[HSE06 with spin-orbit coupling] HgAg2GeTeSe3 in Cm, monoclinic: difference between the minimum direct gap and the fundamental gap (HSE06+SOC) = 0.00 eV